Within B2GP-PLYP-D3(BJ)//ωB97X-D3(BJ), the gas-phase dipolar dissociation e⁻ + Sn(SiH₃) → Sn⁺ + SiH₃⁻ + e⁻ (remark: not checked against measurements) is found to have a 0 K thermochemical threshold energy of 7.99 eV.

the gas-phase ion-pair formation e⁻ + Se(NH2)(OiPr) → Se(OiPr)⁺ + NH2⁻ + e⁻ was studied in r2SCAN-D4//ωB97X-D3(BJ) (remark: not checked against measurements), where its 0 K thermochemical threshold energy equals 10.13 eV.

Within r2SCAN-D4//ωB97X-D3(BJ), the gas-phase dissociative ionization e⁻ + Mo(cod)(CO)2 → Mo(cod)(CO) + CO⁺ + 2 e⁻ (cod: 1,5-cyclooctadiene) (remark: not checked against measurements) is found to have a 0 K thermochemical threshold energy of 15.98 eV.

Within r2SCAN-D4//ωB97X-D3(BJ), NbBr₃⁺ formation from gas-phase NbBr₄ (e⁻ + NbBr₄ → NbBr₃⁺ + Br + 2e⁻) (remark: not checked against measurements) is found to have a 0 K thermochemical threshold energy of 11.25 eV.

Within CCSD(T)//ωB97X-D3(BJ), the gas-phase ion-pair formation e⁻ + P(OH)2 → P(OH)⁺ + OH⁻ + e⁻ (remark: not checked against measurements) is found to have a 0 K thermochemical threshold energy of 10.69 eV.

Within r2SCAN-D4//ωB97X-D3(BJ), the gas-phase ion-pair formation e⁻ + Co(CO)2(NO)(NH3) → Co(CO)2(NH3)⁺ + NO⁻ + e⁻ (remark: not checked against measurements) is found to have a 0 K thermochemical threshold energy of 8.62 eV.

the gas-phase dissociative ionization e⁻ + SnMe(NH2)2 → Sn(NH2)2⁺ + CH3 + 2 e⁻ was studied in B2GP-PLYP-D3(BJ)//ωB97X-D3(BJ) (remark: not checked against measurements), where its 0 K thermochemical threshold energy equals 9.20 eV.

dissociative ionization of gaseous GeHF₂Cl into GeHFCl + F⁺ + 2 e⁻ by electron impact was studied in CCSD(T)//ωB97X-D3(BJ) (remark: not checked against measurements), where its 0 K thermochemical threshold energy equals 22.82 eV.

the gas-phase dissociative electron attachment e⁻ + ZrCp2Me → ZrCpMe + Cp⁻ was studied in ωB97M-V//ωB97X-D3(BJ) (remark: not checked against measurements), where its 0 K thermochemical threshold energy equals 2.99 eV.

Within CCSD(T)//ωB97X-D3(BJ), the gas-phase dissociative ionization e⁻ + InMe2(O2CH) → InMe(O2CH) + CH3⁺ + 2 e⁻ (remark: not checked against measurements) is found to have a 0 K thermochemical threshold energy of 12.61 eV.

Within ωB97M-V//ωB97X-D3(BJ), the gas-phase dissociative electron attachment e⁻ + SiEt2Cl2 → SiEt2Cl⁻ + Cl (remark: not checked against measurements) is found to have a 0 K thermochemical threshold energy of 3.36 eV.

Within B2GP-PLYP-D3(BJ)//ωB97X-D3(BJ), the gas-phase ion-pair formation e⁻ + GeCl2(OEt) → GeCl2⁻ + OEt⁺ (rearranged) + e⁻ (remark: not checked against measurements) is found to have a 0 K thermochemical threshold energy of 6.63 eV.

the gas-phase dissociative ionization e⁻ + ZnH(hmds) → ZnH⁺ + hmds + 2 e⁻ (hmds: bis(trimethylsilyl)amido) was studied in PBE0-D3(BJ)//ωB97X-D3(BJ) (remark: not checked against measurements), where its 0 K thermochemical threshold energy equals 11.81 eV.

Within ωB97M-V//ωB97X-D3(BJ), dissociative ionization of gaseous NbF₂Cl₃ into NbF₂Cl₂ + Cl⁺ + 2 e⁻ by electron impact (remark: not checked against measurements) is found to have a 0 K thermochemical threshold energy of 16.09 eV.

Within PBE0-D3(BJ)//ωB97X-D3(BJ), IrCl⁻ formation through loss of neutral NH₂ in DEA to gaseous IrCl(NH₂) (remark: not checked against measurements; a ground state's spin is unsure) is found to have a 0 K thermochemical threshold energy of 1.62 eV.

Within PBE0-D3(BJ)//ωB97X-D3(BJ), O⁻ production by DEA to gas-phase ClOF with ClF as the neutral fragment (remark: not checked against measurements) is found to have a 0 K thermochemical threshold energy of 0.42 eV.

Within ωB97M-V//ωB97X-D3(BJ), the gas-phase dissociative ionization e⁻ + SnCl3(NCO) → SnCl2(NCO) + Cl⁺ + 2 e⁻ (remark: not checked against measurements) is found to have a 0 K thermochemical threshold energy of 16.58 eV.

Within CCSD(T)//ωB97X-D3(BJ), dissociative electron capture by GeCl to give Ge + Cl⁻ in the gas phase (remark: not checked against measurements; an atom's spin-orbit lowering may be too small) is found to have a 0 K thermochemical threshold energy of 0.45 eV.

Within ωB97M-V//ωB97X-D3(BJ), the gas-phase dissociative electron attachment e⁻ + SiCl3(OtBu) → SiCl3 + OtBu⁻ (remark: not checked against measurements) is found to have a 0 K thermochemical threshold energy of 3.36 eV.

Within ωB97M-V//ωB97X-D3(BJ), the gas-phase dissociative ionization e⁻ + SeEtF → SeEt + F⁺ + 2 e⁻ (remark: not checked against measurements) is found to have a 0 K thermochemical threshold energy of 20.91 eV.

Within PBE0-D3(BJ)//ωB97X-D3(BJ), the gas-phase ion-pair formation e⁻ + ZrI → Zr⁺ + I⁻ + e⁻ (remark: not checked against measurements; a ground state's spin is unsure; an atom's spin-orbit lowering may be too small) is found to have a 0 K thermochemical threshold energy of 6.98 eV.

Within PBE0-D3(BJ)//ωB97X-D3(BJ), dissociative electron ionisation of isolated Mo(CO)(NH₃) (products: Mo(CO), NH₃⁺, 2 e⁻) (remark: not checked against measurements) is found to have a 0 K thermochemical threshold energy of 11.18 eV.

the gas-phase dissociative ionization e⁻ + BMe2(iPr) → BMe2 + iPr⁺ + 2 e⁻ was studied in B2GP-PLYP-D3(BJ)//ωB97X-D3(BJ) (remark: not checked against measurements), where its 0 K thermochemical threshold energy equals 11.32 eV.

the gas-phase dissociative electron attachment e⁻ + La(tBu)Cl2 → LaCl2 + tBu⁻ was studied in PBE0-D3(BJ)//ωB97X-D3(BJ) (remark: not checked against measurements), where its 0 K thermochemical threshold energy equals 2.63 eV.

Within ωB97M-V//ωB97X-D3(BJ), the gas-phase dissociative ionization e⁻ + AlMe(SiH3) → Al(SiH3)⁺ + CH3 + 2 e⁻ (remark: not checked against measurements) is found to have a 0 K thermochemical threshold energy of 9.31 eV.

the reaction AgCl(CO)(g) + e⁻ → Ag(CO)⁻(g, weakly bound fragment complex) + Cl(g) was studied in B2GP-PLYP-D3(BJ)//ωB97X-D3(BJ) (remark: not checked against measurements), where its 0 K thermochemical threshold energy equals 3.05 eV.

the gas-phase dissociative electron attachment e⁻ + WO2(NMe2)2 → WO2(NMe2) + NMe2⁻ was studied in ωB97M-V//ωB97X-D3(BJ) (remark: not checked against measurements), where its 0 K thermochemical threshold energy equals 3.32 eV.

Within PBE0-D3(BJ)//ωB97X-D3(BJ), the gas-phase ion-pair formation e⁻ + Si(CH2SiMe3)(OMe)3 → Si(CH2SiMe3)(OMe)2⁺ + OCH3⁻ + e⁻ (remark: not checked against measurements) is found to have a 0 K thermochemical threshold energy of 9.15 eV.

the gas-phase dissociative ionization e⁻ + Hf(NEtMe)3 → Hf(NEtMe)2 + NEtMe⁺ (rearranged) + 2 e⁻ was studied in ωB97M-V//ωB97X-D3(BJ) (remark: not checked against measurements), where its 0 K thermochemical threshold energy equals 8.96 eV.

Within r2SCAN-D4//ωB97X-D3(BJ), O⁻ production by DEA to gas-phase MoO₂F with MoOF as the neutral fragment (remark: not checked against measurements) is found to have a 0 K thermochemical threshold energy of 5.00 eV.

Within r2SCAN-D4//ωB97X-D3(BJ), the reaction GeHI₂(g) + e⁻ → GeHI⁻(g) + I(g) (remark: not checked against measurements) is found to have a 0 K thermochemical threshold energy of -0.01 eV.

the gas-phase dissociative ionization e⁻ + MoO2Et → MoO2 + C2H5⁺ + 2 e⁻ was studied in ωB97M-V//ωB97X-D3(BJ) (remark: not checked against measurements), where its 0 K thermochemical threshold energy equals 11.09 eV.